Compound  Symmetry  Method  Remark  Bulk modulus [GPa]
RbLiCdTe₂  I4̄m2  DFT (PBEsol)  -  20
Y₄RuNi₃  P4/mmm  DFT (PBEsol)  -  100
Na₄Ca₄AsP₃  P4̄3m  DFT (PBEsol)  -  39
Sr₄SnP  P4/mmm  PET-MAD-S 1.6 (machine-learned potential)  -  30
SrGeF  R-3m  SOGGA11  doubtful: it relaxed to a cell whose proportions differ from the given one's by over 8%  34
Ba2Ir2Zn  Immm  PET-OMat-S (machine-learned potential)  -  62
Sc₄TeSe₅  C2  DFT (PBEsol)  -  67
NaLiSn₂Cl₆  R3  HSE06 hybrid DFT  -  8
BaRh2Sn2  I4/mmm  SevenNet-l3i5 (machine-learned potential)  -  54
MgLuYAl  F4̄3m  r2SCAN meta-GGA  -  60
LaInGa  P3m1  DFT (PBEsol)  -  61
MgYAuAg  F4̄3m  r2SCAN meta-GGA  -  83